{"formula": "orthorhombic Ti7VSi8", "sg": "Pmmm, #47", "xc": "r2SCAN", "lattice constant a [Å]": 4.152, "b lattice parameter [Å]": 7.192, "c lattice constant [Å]": 7.587}
{"formula": "monoclinic K2NaInBr4", "sg": "P2/m, #10", "case": "neutral O_{i}, 32-atom supercell", "xc": "r2SCAN", "maximum displacement of a host atom from its unrelaxed position [Å]": 0.694}
{"formula": "MoGaO3", "sg": "C2/c", "xc": "r2SCAN", "remark": "not the ground state", "largest atomic spin magnetic moment [μB]": 1.981}
{"formula": "triclinic BaSr2CrF8", "sg": "P-1, #2", "case": "(110) face, film thickness 10.6 Å", "xc": "HISS", "EA [eV]": 1.23}
{"formula": "monoclinic In3Ga3N5As", "sg": "Cm, #8", "case": "S_{N} (site 4 of 5), 1-in-15 replacement", "xc": "HSE06", "remark": "doubtful: it includes the strain energy of another functional's geometry", "ΔE_sub [eV]": -1.43}
{"formula": "orthorhombic Li2BF5", "sg": "Fddd, #70", "case": "Si_{B}, 1-in-4 replacement", "xc": "WC", "calculated widest band gap in the vicinity of the Fermi level [eV]": 2.997, "calculated energy of the lowest unoccupied state relative to the highest occupied state [eV]": 1.806}
{"formula": "monoclinic Mg4HgPbSe4Te2", "sg": "Cm, #8", "xc": "EV93", "remark": "doubtful", "hole effective mass (harmonic mean over directions) [m₀]": 1.189}
{"formula": "orthorhombic Ti5Si", "sg": "Cmmm, #65", "case": "(100) face, film thickness 3.9 Å", "xc": "BEEF-vdW", "workfunction [eV]": 3.86}
{"formula": "orthorhombic YAsSe", "sg": "Pnma, #62", "case": "(010) face, film thickness 3.9 Å", "xc": "PBEsol", "EA [eV]": 4.97}
{"formula": "tetragonal Zr3Sb4", "sg": "I4/mmm, #139", "case": "Si_{Sb} (next to 4 Sb and 6 Zr), doped with 5% silicon", "xc": "vdW-DF2", "DOS near E_F (about ±0.4 eV) [states/eV per atom]": 0.623}
{"formula": "ScIr2Ga4", "sg": "R-3m", "case": "Sn substituting for Ga (10-fold site), 1 in 16", "xc": "AM05", "DOS near E_F (about ±0.4 eV) [states/eV per atom]": 0.445}
{"formula": "tetragonal Nb4N5", "sg": "I4/m, #87", "xc": "mBEEF", "DOS near E_F (about ±0.4 eV) [states/eV per atom]": 0.222}